{"compound": "ordered Cs0.5Rb0.5", "space_group": "P4/mmm", "system": "-3.6% equibiaxial strain in (001), other strain components zero", "method": "PBE", "remark": "doubtful", "d_max from Cs to its first coordination shell [Å]": 6.345}
{"compound": "Cs2MnSnTe4", "space_group": "Fddd", "method": "PBE", "d_max from Cs to its first coordination shell [Å]": 4.196}
{"compound": "CsO", "space_group": "Immm", "system": "+2% axial strain in the [001] direction", "method": "PBEsol", "d_max from Cs to its first coordination shell [Å]": 3.107, "mean transverse strain ε_trans [%]": -0.470}
{"compound": "Cs2Sn4Cl5Br5", "space_group": "Cm", "system": "+2.4% uniaxial strain along [100]", "method": "PBE", "d_max from Cs to its first coordination shell [Å]": 3.933, "mean transverse strain ε_trans [%]": -0.339}
{"compound": "CsCu2Cl3", "space_group": "Cmcm", "system": "+1.6% biaxial strain in the (001) plane", "method": "r2SCAN", "d_max from Cs to its first coordination shell [Å]": 3.620, "out-of-plane strain ε⊥ for the (001) orientation [%]": -1.238}
{"compound": "Cs4HFBr2", "space_group": "Cmmm", "system": "under biaxial strain of -2.4% in the (010) plane", "method": "PBE", "d_max from Cs to its first coordination shell [Å]": 3.048, "out-of-plane strain ε⊥ for the (010) orientation [%]": 2.073}
{"compound": "CsGeI2Br", "space_group": "Pmmm", "system": "under biaxial strain of +1% in the (001) plane", "method": "PBEsol", "d_max from Cs to its first coordination shell [Å]": 4.814, "out-of-plane strain ε⊥ for the (001) orientation [%]": -0.622}
{"compound": "CsH2AsO4", "space_group": "P21/m", "system": "+0.5% uniaxial strain along [100]", "method": "PBE", "d_max from Cs to its first coordination shell [Å]": 3.760, "mean transverse strain ε_trans [%]": -0.096}
{"compound": "CsCu2I3", "space_group": "Cmcm", "method": "r2SCAN", "d_max from Cs to its first coordination shell [Å]": 4.112}
{"compound": "ordered CsSnBr1.5I1.5", "space_group": "Pmmm", "system": "under biaxial strain of +1.5% in the (001) plane", "method": "PBE", "d_max from Cs to its first coordination shell [Å]": 4.533, "out-of-plane strain ε⊥ for the (001) orientation [%]": -0.434}
{"compound": "CsCdClI2", "space_group": "Pmmm", "system": "under biaxial strain of -0.5% in the (010) plane", "method": "PBE", "d_max from Cs to its first coordination shell [Å]": 4.464, "out-of-plane strain ε⊥ for the (010) orientation [%]": 0.291}
{"compound": "Cs2PNO6", "space_group": "Pm", "system": "under biaxial strain of -2% in the (100) plane", "method": "PBEsol", "d_max from Cs to its first coordination shell [Å]": 3.640, "out-of-plane strain ε⊥ for the (100) orientation [%]": 2.449}